DFT results

At the DFT-r2SCAN level, LaY3Co8 (R3m) shows a closest Co–Co contact distance of 2.49 Å, a closest Y–Co contact distance of 2.88 Å and a closest La–Co contact distance of 2.97 Å.